Calculated properties

the Ni(PF3)4 adsorbate on the NiAl(110) slab with mixed Al–Ni termination and a pre-existing adlayer of 4.9 Al(CH3) units per nm² (surface cell area 1.64 nm²) was studied in optB88-vdW//rev-vdW-DF2 (remark: the same calculation in rev-vdW-DF2 missed its lab check on clean surfaces), where its adsorption energy (negative if bound) equals -0.96 eV and its change in adsorption energy from the clean surface (positive if weaker) equals -0.32 eV.